Computed values

DD-r2SCAN run on monoclinic HfO2 (P21/c), Sc on Hf's site next to Y on Hf's site, in its lowest form at each charge (remark: the pair may not be bound; not checked against measurements) finished: relaxation volume for q = -2, E_F at the VBM = 9.7 Å^3, ΔV_rel (q = -2, E_F = E_C) = 7.2 Å^3, linear strain dependence of the formation energy under in-plane biaxial tension on (001), defect charge -2, Fermi level pinned at the valence band edge = -201 meV/%, strain coefficient of the formation energy for uniaxial stress along [100], tension positive, charge state q = -2, E_F = VBM = -138 meV/%
DD-r2SCAN run on θ-Al₂O₃, V_{Al}-Hf_{Al} complex, most stable configuration of each charge state (remark: not checked against measurements) finished: relaxation volume for q = -1, E_F at the VBM = 7.4 Å^3, ΔV_rel (q = -1, E_F = E_C) = 0.2 Å^3
r²SCAN run on wurtzite GaN (P63mc), Sn on Ga's site next to Zn on Ga's site, in its lowest form at each charge (remark: not checked against measurements) finished: V_rel (q = 0) = 8.1 Å^3, rate of change of formation energy with (001) in-plane biaxial tensile strain at charge 0 = -156 meV/%, minimum ∂E_form/∂ε over orientations, uniaxial tension along [100] with lateral relaxation, charge state 0 = -53 meV/%, maximum ∂E_form/∂ε over orientations, uniaxial tension along [100] with lateral relaxation, charge state 0 = -52 meV/%
DD-r2SCAN run on alpha-quartz SiO₂, Kᵢ-B_{Si} complex, most stable configuration of each charge state (remark: not checked against measurements) finished: relaxation volume for q = +1, E_F at the VBM = 36.6 Å^3, ΔV_rel (q = +1, E_F = E_C) = 57.3 Å^3